[PBE] LuAlO3 (LuAP) [R3m], -2% biaxial strain in the (0001) plane: (0001) out-of-plane strain = 2.023 %
[PBEsol] ordered TaW1.5Mo0.5 [Cmm2]: density of states N(E) averaged over approximately E_F ± 0.2 eV = 0.501 states/eV per atom
[PET-OMat-S (machine-learned potential)] Ni2PI [P-6m2]: formation energy per atom = -0.1 eV per atom
[rVV10] BiP (bismuth phosphide) [R3m] (remark: without LO-TO splitting): highest-frequency Γ mode without LO–TO splitting = 221 1/cm
[PBE+D3(BJ)] Hg2PBr [R3m]: mass per unit volume = 7.130 g/cc, average nearest-neighbour interatomic distance = 2.578 Å, lattice constant a = 4.334 Å, lattice constant c = 22.00 Å, average nearest-neighbor distance at the 4-coordinate P site = 2.493 Å
[mBJ] Mn2HfTiO6 [R3]: theoretical energy band gap = 2.4 eV
[PBE] ZrGeN2 [P4/mmm]: density of states N(E) averaged over approximately E_F ± 0.2 eV = 0.392 states/eV per atom, Fermi-surface average of v_F = 6.711 10⁵ m/s
[r2SCAN] AlSc2Y3N6 [Cm], +1.6% biaxial strain in the (100) plane: volume per atom = 13 Å^3/atom
[PBE] InAlGa2Sb4 [Pmm2], +1.5% uniaxial strain along [010]: longest Ga–neighbour distance in the first coordination sphere = 2.735 Å, avg. transverse strain ε_T = -0.379 %
[PBE] Al3PtRu4Ti2 [R3m]: formation energy per atom = -0.8 eV per atom
[rev-vdW-DF2] SnSrS3 [R3m], at 4.5 GPa: theoretical energy band gap = 0.4 eV
[vdW-DF-cx] GePbO2 [P4mm] (remark: without LO-TO splitting): highest-frequency Γ mode without LO–TO splitting = 428 1/cm
[HSE06] TiSnBa2O6 [P4/mmm], started as P4/mmm: theoretical smallest direct gap = 4.188 eV
[HSE06@PBE] KGe2Br5 [I4/mcm], on the lattice of KSn2Br5: theoretical smallest direct gap = 3.111 eV
[PBE] Ti3Nb2Cr3N8 [Pm]: magnetization M = 0.4 μ_B/atom
[PBEsol] CuAgCl2 [R3m]: lowest Γ-point phonon frequency excluding acoustic modes (imaginary reported as negative) = 12.92 1/cm